With r2SCAN, we obtain for Ba$_2$As$_2$O$_7$ (space group #2) a shear modulus of 21 GPa and a modulus of elasticity in tension of 55 GPa.
Calculations on IrFeSrO$_6$ (space group #149) with HSE06 yield a volume of 13.1 Å³/atom.
Calculations on BaGe$_3$O$_4$ (space group #190) with HSE06 yield a calculated direct gap E$_g$^dir of 3.07 eV and a calculated band gap including spin-orbit coupling of 3.06 eV.
With HSE06, we obtain for CoGe3S8F48 (space group C2/m) a calculated VBM–CBM gap of 2.77 eV.
With r2SCAN, we obtain for GaHo$_2$Si (space group #11) a volume of 22.2 Å³/atom.
Calculations on Zn$_2$Mn (space group #141) with r2SCAN yield an incompressibility of 88 GPa.
In the lab, Cd (phase not stated) shows a band gap of 0 eV (metallic, no gap). With r2SCAN+rVV10, we obtain for Cd (space group #225) a calculated VBM–CBM gap of 0.00 eV.
Calculations on Mo$_5$La$_{36}$SeO$_{72}$ (space group #2) with HSE06 yield a calculated VBM–CBM gap of 3.71 eV.
Calculations on Zr36C (space group P-3m1) (no spin) with r2SCAN yield a density of 6.41 g cm⁻³, a crystal binding energy relative to isolated atoms of 5.78 eV/atom and a D(E$_F$) of 0.673 per eV per atom.
Calculations on a (010)-oriented Zn$_2$Cd$_3$TeSe$_4$ surface (space group #44) with r2SCAN yield a surface energy γ of 0.33 J m⁻².
With HSE06, we obtain for In$_3$BiS$_6$ (space group #11) a calculated direct gap E$_g$^dir of 2.38 eV and a calculated band gap including spin-orbit coupling of 1.97 eV.
With r2SCAN, we obtain for a (11$\bar{2}$0)-oriented Ni$_3$Mg$_2$Si Laves phase surface (no spin) a surface energy γ of 1.99 J m⁻².